1. Y2Cu3Al2 (C2/m, no. 12): r²SCAN K_0 87 GPa
2. MgCd4Zn3S8 (P3m1): PET-OMat-S (machine-learned potential) K_0 57 GPa